germanium (Fd-3m), ordered substitutional alloy with Al occupying 1/16 of the Ge sites, neutral Ge15Al supercell, space group F-43m, uniaxial tension along [111], all other stress components relaxed; r2SCAN; interatomic distance for the most elongated Ge–Ge neighbor pair under 12.5% tensile strain 2.726 Å; interatomic distance for the most elongated Ge–Ge neighbor pair under 15% tensile strain 2.803 Å; interatomic distance for the most elongated Ge–Ge neighbor pair under 17.5% tensile strain 2.889 Å; interatomic distance for the most elongated Ge–Ge neighbor pair under 18.6% tensile strain 2.935 Å; interatomic distance for the most elongated Ge–Ge neighbor pair under 20% tensile strain 2.994 Å; interatomic distance for the most elongated Ge–Ge neighbor pair under 22.5% tensile strain 3.117 Å